{"compound": "hcp nickel", "system": "substitutional copper atom (Cu_Ni), 1/36 substitution", "method": "r2SCAN", "lattice constant a [Å]": 2.445, "lattice constant c [Å]": 4.074, "⟨d⟩ from the doped site to its 12 NNs [Å]": 2.474, "per-atom volume change ΔV/V0 [%]": 0.211}
{"compound": "cubic CrV", "space_group": "Fd3̄m", "system": "(111) surface, 13.3 Å slab", "method": "PBEsol", "vacuum work function [eV]": 4.12}